Relaxed structures from a DFT study of the recoil ejection of AlCl from the surface of a rearranged form of amorphous Al2O3 with OH, then modified (added HCl: 0.9 per nm²)

They can include metastable forms, forms that only their symmetry keeps from distorting, and reference structures, such as a clean host or a free molecule. Many lattices were held, and may come from another functional. Learned potentials proposed many of the starting structures, and made any amorphous part.

A slab (36 Al, 1 Cl, 15 H and 61 O atoms), relaxed in r2SCAN with the first 52 atoms held:
113
Lattice="10.3634 0 0 -0.0736 10.699 0 0 0 25.8" pbc="T T F"
H 0.559 4.656 2
H 9.607 0.713 2.199
H 5.632 10.403 2.731
O 0.467 5.129 2.829
O 9.748 10.666 2.761
H 9.216 6.821 3.071
O 5.081 10.394 3.52
H 5.85 3.325 3.611
H 1.074 0.032 3.696
O 8.667 6.339 3.703
O 9.895 2.857 3.856
O 7.309 9.059 3.923
O 7.394 1.112 4.008
O 5.21 2.731 4.013
O 2.407 3.369 4.13
Al 9.449 4.684 4.081
Al 1.776 5.05 4.104
O 2.843 6.349 4.106
Al 8.641 10.293 4.097
O 1.708 0.529 4.281
Al 1.059 2.227 4.485
Al 5.694 1.061 4.626
O 7.882 4.029 4.639
O 9.609 8.793 4.656
Al 5.698 9.097 4.78
Al 8.473 2.212 4.85
Al 8.071 7.672 4.858
O 3.776 9.044 5.201
Al 3.864 3.176 5.336
O 0.419 4.942 5.326
O 9.387 0.712 5.424
Al 3.141 7.388 5.432
O 4.031 1.361 5.509
O 6.329 7.542 5.528
Al 2.936 10.63 5.5
O 5.972 10.427 5.972
Al 6.879 4.149 6.114
O 0.801 2.328 6.245
O 5.134 4.168 6.174
Al 10.305 8.272 6.16
O 1.593 7.613 6.329
O 9.011 7.104 6.36
O 7.605 2.534 6.503
O 2.728 4.054 6.619
Al 0.226 0.58 6.739
O 4.096 6.629 6.674
Al 0.954 4.024 6.782
O 1.936 10.629 6.955
O 7.274 5.504 7.122
Al 5.875 6.843 7.183
O 9.971 9.604 7.252
Al 4.009 4.947 7.604
Al 5.978 10.041 7.674
Al 8.968 5.993 7.783
O 10.026 4.492 7.89
Al 8.009 1.758 8.029
Al 1.763 7.224 8.061
O 7.592 0.014 8.197
O 6.143 8.325 8.221
O 9.813 1.311 8.264
H 5.071 2.851 8.407
O 4.184 3.247 8.518
O 0.06 7.079 8.519
Al 2.716 10.364 8.514
O 2.53 5.734 8.576
O 5.293 5.73 8.624
O 4.515 10.519 8.612
Al 9.049 9.954 8.776
H 5.997 5.13 8.914
O 2.429 8.641 8.921
O 6.875 2.53 9.055
O 2.173 1.005 9.461
O 1.45 3.344 9.589
O 8.52 8.438 9.644
Al 10.22 4.347 9.691
O 8.651 5.617 9.672
Al 0.446 1.641 9.909
Al 3.168 2.688 9.898
Al 6.763 8.287 9.925
Al 2.317 5.355 10.305
Al 9.862 7.123 10.285
O 9.48 0.11 10.381
Al 4.738 10.684 10.44
O 9.591 2.913 10.545
Al 6.184 2.693 10.616
O 6.385 9.946 10.638
O 4.658 1.738 10.686
O 0.624 5.643 10.667
Al 2.622 8.352 10.714
O 3.545 4.252 10.878
O 6.257 6.896 10.86
O 6.23 4.417 10.998
O 3.293 6.757 10.969
O 0.802 8.332 11.037
Al 7.57 5.667 11.166
H 0.382 9.196 11.206
O 3.487 9.76 11.171
Al 4.797 5.631 11.293
Al 7.954 0.053 11.352
O 1.234 1.433 11.702
O 7.363 1.754 11.676
H 1.878 0.714 11.814
O 8.811 6.939 11.824
Al 8.742 2.806 12.064
H 8.584 7.766 12.282
O 8.374 4.507 12.428
H 0.626 1.57 12.5
O 8.276 9.834 12.777
H 9.032 5.017 12.924
O 9.714 2.029 13.278
H 7.593 9.639 13.427
Cl 4.975 5.783 13.459
H 9.362 1.295 13.795
